Simulation summary

DFT (r2SCAN) run on La3Pt2Sn4 (space group C2/m) finished: CIE L* = 72, a* (CIELAB colour) = 2, CIELAB yellow-blue coordinate b* = 0.00, chroma C* = 2
DFT (r2SCAN) run on Ti2NbB6 (space group P6/mmm) finished: CIE L* = 78, a* (CIELAB colour) = -1, CIELAB yellow-blue coordinate b* = 3, chroma C* = 3
DFT (r2SCAN) run on TaCoSi (space group P2_1/m) finished: CIE L* = 78, a* (CIELAB colour) = 0.00, CIELAB yellow-blue coordinate b* = 2, chroma C* = 2
DFT (r2SCAN) run on TiPd2CuAu (space group P2_1/m) finished: CIE L* = 80, a* (CIELAB colour) = 3, CIELAB yellow-blue coordinate b* = -3, chroma C* = 5
DFT (r2SCAN) run on LaIrGa5 (space group P4/mmm) finished: CIE L* = 78, a* (CIELAB colour) = 4, CIELAB yellow-blue coordinate b* = -1, chroma C* = 4
DFT (r2SCAN) run on Mg2Cu3Al2 (space group R-3m) finished: CIE L* = 75, a* (CIELAB colour) = -5, CIELAB yellow-blue coordinate b* = -13, chroma C* = 13
DFT (r2SCAN) run on Mg2Pd4Ga3 (space group C2/m) finished: CIE L* = 82, a* (CIELAB colour) = 3, CIELAB yellow-blue coordinate b* = 14, chroma C* = 14
DFT (r2SCAN) run on Sc5TaIr6 (space group Immm) finished: CIE L* = 74, a* (CIELAB colour) = 5, CIELAB yellow-blue coordinate b* = 6, chroma C* = 7
DFT (r2SCAN) run on La3YNi4 (space group Pmm2) finished: CIE L* = 80, a* (CIELAB colour) = -1, CIELAB yellow-blue coordinate b* = 2, chroma C* = 2
DFT (r2SCAN) run on PdCuZn (space group I4mm) finished: CIE L* = 83, a* (CIELAB colour) = 0.00, CIELAB yellow-blue coordinate b* = 6, chroma C* = 6
DFT (r2SCAN) run on Ba2Ir3CuSb4 (space group P-4m2) finished: CIE L* = 71, a* (CIELAB colour) = 2, CIELAB yellow-blue coordinate b* = 10, chroma C* = 10
DFT (r2SCAN) run on Nb2Ni4Zn3 (space group P-3m1) finished: CIE L* = 78, a* (CIELAB colour) = 2, CIELAB yellow-blue coordinate b* = -2, chroma C* = 2
DFT (r2SCAN) run on LaNi2SnGe (space group P4/nmm) finished: CIE L* = 73, a* (CIELAB colour) = 1, CIELAB yellow-blue coordinate b* = 7, chroma C* = 7
DFT (r2SCAN) run on Y2PdGa6 (space group Fm-3m) finished: CIE L* = 82, a* (CIELAB colour) = -1, CIELAB yellow-blue coordinate b* = 5, chroma C* = 5
DFT (r2SCAN) run on CaMg2Pd3 (space group P4/mmm) finished: CIE L* = 84, a* (CIELAB colour) = 0.00, CIELAB yellow-blue coordinate b* = 8, chroma C* = 8
DFT (r2SCAN) run on YCu2Sn2 (space group P4/nmm) finished: CIE L* = 80, a* (CIELAB colour) = -3, CIELAB yellow-blue coordinate b* = 1, chroma C* = 3
DFT (r2SCAN) run on ScHfNiPt (space group F-43m) finished: CIE L* = 69, a* (CIELAB colour) = 2, CIELAB yellow-blue coordinate b* = 6, chroma C* = 7
DFT (r2SCAN) run on Sr2Pt4Al3Si (space group P-4m2) finished: CIE L* = 82, a* (CIELAB colour) = -2, CIELAB yellow-blue coordinate b* = 5, chroma C* = 5
DFT (r2SCAN) run on CuAuSi2 (space group P2/m) finished: CIE L* = 72, a* (CIELAB colour) = 2, CIELAB yellow-blue coordinate b* = -5, chroma C* = 5
DFT (r2SCAN) run on AcZrAsO2 (space group Cmcm) finished: CIE L* = 57, a* (CIELAB colour) = 1, CIELAB yellow-blue coordinate b* = -1, chroma C* = 2
DFT (r2SCAN) run on Nb3VRu2 (space group Cmmm) finished: CIE L* = 83, a* (CIELAB colour) = -1, CIELAB yellow-blue coordinate b* = 4, chroma C* = 4
DFT (r2SCAN) run on La2Pd3Zn2 (space group Cmcm) finished: CIE L* = 75, a* (CIELAB colour) = 4, CIELAB yellow-blue coordinate b* = 2, chroma C* = 4
DFT (r2SCAN) run on Sc3Pd (space group Pnma) finished: CIE L* = 78, a* (CIELAB colour) = 0.00, CIELAB yellow-blue coordinate b* = 8, chroma C* = 8
DFT (r2SCAN) run on Ca4Ag3Ga (space group P4/mmm) finished: CIE L* = 82, a* (CIELAB colour) = 2, CIELAB yellow-blue coordinate b* = 13, chroma C* = 13